* Bi2CdS4 (C2/m), on the r2SCAN+rVV10 structure: r2SCANh calculated smallest direct gap 2.26 eV
* BaSi2O5 (Pnma): B3LYP calculated smallest direct gap 6.95 eV